LAK ΔSCF on r²SCAN geometries run on amorphous gallium-zinc oxide (5:1 Ga:Zn), defect-free, melt-quenched sample 8 (remark: such values missed their lab check; a learned potential made the glass) finished: change in the mean binding-energy difference O 1s less Ga 2p (relative to crystalline β-Ga2O3) = -0.02 eV, change in the mean binding-energy difference O 1s less Zn 2p (relative to crystalline ZnO) = 0.00 eV